Task: estimate the HSE06-D3(BJ)//r2SCAN+rVV10 result for the etch step (*GeF)(*Si)2SiF + F2(g) → (*Si)2SiF2 + *GeF2 (F2 breaking the Si-Ge dimer bond) on Si0.5Ge0.5(100)-(2×1), with one F on each dimer atom (at the Si that starts bonded to F at 1.59, Si at 2.35, Si at 2.35 and Ge at 2.47 Å, whose 2.47 Å bond breaks, 1.22 nm² cell) (remark: not checked against measurements; one random arrangement of the alloy).
Answer: reaction energy (from the separated reactants to the product) -7.46 eV

Task: estimate the r2SCAN ΔSCF on r2SCAN+rVV10 geometries result for an N atom (bonded to 2 C and Si, and to Al of the surface; N-C 1.50 Å, N-Si 1.82 Å, N-surface Al 2.10 Å) of intact adsorbed SiMe2(NMe2)2 on amorphous Al2O3 with a surface fluorine density of 7.2 nm⁻² (adsorbate coverage of 0.90 per nm²) (remark: not checked against measurements; one small patch, and a learned potential made the glass; the surface is metastable, as it has a lower form).
Answer: core-level N 1s binding-energy shift (relative to N bonded to 2 C and Si in gaseous SiMe2(NMe2)2) 2.94 eV, initial-state part of the N 1s shift (relative to N bonded to 2 C and Si in gaseous SiMe2(NMe2)2) 3.94 eV and final-state (screening) part of the N 1s shift (relative to N bonded to 2 C and Si in gaseous SiMe2(NMe2)2) -1.00 eV

Task: estimate the r2SCAN on r2SCAN+rVV10 geometries result for a surface O atom (bonded to H and Hf, and to Zn of the adsorbate; 0.2 Å below the adsorbate-free surface's top heavy atom) beside the adsorbed product of the step O-H* + ZnEt2 → O-ZnEt* + C2H6 on hydroxylated m-HfO2(-111) with 2.3 terminal OH, 2.3 bridging OH and 2.3 H2O per nm² (adsorbate coverage of 0.76 per nm²) (remark: the product may have lower forms).
Answer: Bader charge of O (ground state) -1.29 e and Bader charge of O (with the core hole, counting its charge) -0.85 e

Task: estimate the ωB97X-D3(BJ) result for gaseous V(SMe)4⁺ (singlet, cation of: tetrakis(methanethiolato)vanadium).
Answer: shortest V-S distance (center to ligand) 2.127 Å, longest V-S distance (center to ligand) 2.156 Å, smallest S-V-S angle 100 degrees and largest S-V-S angle 121 degrees

Task: estimate the rev-vdW-DF2//r2SCAN+rVV10 result for the reaction H* + H* → H2(g) (recombinative desorption) at neighbouring atoms of two dimers in one row (Ge-H and Ge-H) on H-covered Ge(001)-2×1, strained by −1.5% in its plane (2.48 nm² cell) (remark: r2SCAN+rVV10 missed its lab check on barriers).
Answer: activation barrier 1.26 eV, reverse barrier (from the adsorbed products) -0.05 eV and overall barrier (largest rise from any state to a later one, desorption included) 1.31 eV

Q: What does PBEsol on r2SCAN geometries give for one impact of a neutral 25 eV Xe atom on F/Si(100) at a coverage of 13.5 atoms/nm² (starting from the clean p(2×2) buckled-dimer surface) (normal incidence, aimed 0.1 Å from the highest Si atom, on a line passing 1.30 Å from an F 0.8 Å above the top and 1.50 Å from an F 0.6 Å above the top, slab at 0 K) (remark: not checked against measurements; the slab is thin for this impact; one trajectory, not a mean)?
A: The lasting energy change (of the relaxed slab and whatever left it, at rest, over the untouched slab and the free projectile) is 4.65 eV.

Q: What does HSE06 on r2SCAN geometries give for an O atom (neighbours In at 2.06 Å (which has 5 O), Zn at 2.07 Å (4 O), In at 2.22 Å (6 O), In at 2.26 Å (5 O); 2.63 Å from the defect) at interstitial H (charge -1; as H on metal; nearest metals In at 1.8 Å, In at 2.3 Å, In at 2.5 Å, In at 3.1 Å and In at 3.1 Å) in a-In-Zn-O (cation ratio In:Zn = 5:1) (remark: such values missed their lab check; a learned potential made the glass; usually not the lowest form at this charge; includes a lasting rearrangement of the glass)?
A: The quadrupole coupling C_Q of ¹⁷O is -1.76 MHz and the field-gradient asymmetry η is 0.69.

Task: estimate the r2SCAN result for an O atom (bonded to 4 Zn; 3.15 Å from the defect) at an O vacancy (charge +2; the missing O was bonded to 4 Zn; nearest metals Zn at 2.1 Å, Zn at 2.4 Å, Zn at 2.5 Å, Zn at 3.1 Å and Zn at 3.2 Å) in a-In-Zn-O (cation ratio In:Zn = 1:5) (remark: not checked against measurements; a learned potential made the glass; includes a lasting rearrangement of the glass; without the cell's charged background, about 0.2 eV higher per unit of positive charge; with the core hole its sign may differ).
Answer: initial-state O 1s binding-energy shift (relative to its element's mean in the defect-free film) -0.20 eV and initial-state O 1s binding-energy shift (relative to the same atom without the defect) -0.15 eV

Task: estimate the harmonic transition-state theory on rev-vdW-DF2 result for Si3H8(ads) → SiH3SiHSiH3(ads) + H(ads) on NiSi(010) (Ni/Si termination, b < a < c) (remark: this method missed its lab check on barriers; the surface itself rearranges; an adsorbate has partly split; further bonds break past the saddle).
Answer: log10 of the backward rate constant in s⁻¹ (300 °C, per site at unit coverages) 4.2

Task: estimate the r2SCAN on HSE06 geometries result for C on O's site in rutile SnO2 in P42/mnm (charge +3, spin 1/2, about C1 symmetry, nucleus: C with 2 O at 1.37 to 1.38 Å and 1 Sn at 2.18 Å, part of the defect and with the most spin) (remark: this charge is never the stable one; a lower, rearranged state exists).
Answer: net spin on the atom (in its Voronoi cell) 0.486 electrons

Q: What does DD-RSH-CAM give for antimony at the magnesium position (SbMg) in Zn3MgSe4 in #215 (ordered alloy)?
A: The distance from the Sb atom to its nearest neighbour, Se (charge 0) is 2.72 Å, the displacement of the Sb atom from the lattice site (charge 0) is 0.78 Å, the distance from the Sb atom to its nearest neighbour, Zn (charge -1) is 2.65 Å and the displacement of the Sb atom from the lattice site (charge -1) is 0.76 Å.

Task: estimate the optB88-vdW on rev-vdW-DF2 geometries result for an ordered monolayer of the alcohol C8H18O (R-OH → RO* + ½ H2, R = octyl) on clean Au(111) (4.58 molecules/nm², 1 per cell) (remark: not checked against measurements; noisy by about 0.05 eV; without the herringbone reconstruction).
Answer: work function of the uncoated surface 5.46 eV